Simulation summary

crystal  space group  case  theory  remark  result
hexagonal lanthanum oxide  -  Ni replacing La (Ni(La)), most favourable atomic arrangement for each defect charge  HSE06  not checked against measurements  relaxation volume in charge state -2 with the Fermi level at the valence band maximum 5.0 Å3; relaxation volume for q = -2, EF at the CBM 3.3 Å3
beta-gallium oxide  -  Sn replacing Ga (Sn(Ga)), most favourable atomic arrangement for each defect charge  r2SCAN  not checked against measurements  relaxation volume in charge state +1 with the Fermi level at the valence band maximum 6.3 Å3; relaxation volume for q = +1, EF at the CBM 13.5 Å3; rate of change of the formation energy with equibiaxial tensile strain in (001), charge +1, Fermi level at the top of the valence band -97 meV/%; formation energy strain slope, uniaxial tension ∥ [100], q = +1, EF − E_VBM = 0 -12 meV/%
carbon  #227  O-O pair (O(C)–O(C)), most favourable atomic arrangement for each defect charge  HSE06  -  relaxation volume in charge state +1 with the Fermi level at the valence band maximum 4.2 Å3; relaxation volume for q = +1, EF at the CBM 5.0 Å3; (dE_f/dε_∥)_min over orientations, (001) biaxial strain, tension positive, q = +1, EF = E_VBM -283 meV/%; max. slope of formation energy vs. (001) biaxial tensile strain across orientational variants of the defect, q = +1, EF = VBM -81 meV/%; minimum ∂E_form/∂ε over orientations, uniaxial tension along [110] with lateral relaxation, charge state +1, Fermi level at Ev -167 meV/%; max. dE_f/dε over orientations (uniaxial stress ∥ [110], tensile ε > 0, q = +1, EF = E_VBM) 85 meV/%
monoclinic hafnium oxide  -  F-N pair (F(O)–N(O)), most favourable atomic arrangement for each defect charge  r2SCAN  the pair may not be bound; not checked against measurements  relaxation volume in charge state +3 with the Fermi level at the valence band maximum 3.5 Å3; relaxation volume for q = +3, EF at the CBM 6.1 Å3
Al3Sc  Pm-3m  Ge on Al's site at the antiphase boundary on (111), with a shift of 1/2[1-10]  r2SCAN (VASP)  -  V_rel (far from the fault) -0.8 Å3
diamond cubic silicon  #227  B-Zn pair (B(Si)–Zn(Si)), most favourable atomic arrangement for each defect charge  DD-r2SCAN  the pair may not be bound  relaxation volume in charge state -2 with the Fermi level at the valence band maximum -13.3 Å3; relaxation volume for q = -2, EF at the CBM -7.9 Å3; rate of change of the formation energy with equibiaxial tensile strain in (001), charge -2, Fermi level at the top of the valence band 104 meV/%; minimum ∂E_form/∂ε over orientations, uniaxial tension along [110] with lateral relaxation, charge state -2, Fermi level at Ev 33 meV/%; max. dE_f/dε over orientations (uniaxial stress ∥ [110], tensile ε > 0, q = -2, EF = E_VBM) 64 meV/%
diamond-cubic Ge  Fd-3m  Ti on Ge's site, in its lowest form at each charge  r2SCAN  -  Ω_rel at q = 0 7.7 Å3; biaxial strain coefficient of the formation energy, (001) plane, tensile strain positive, charge state q = 0 -45 meV/%; slope of defect formation energy vs. axial tensile strain, uniaxial stress in the [110] direction, q = 0 -22 meV/%
beta-silicon nitride  -  Fe interstitial defect (Feᵢ), ground-state configuration along the migration path  r2SCAN  not checked against measurements  Ω_rel at q = 0 1.5 Å3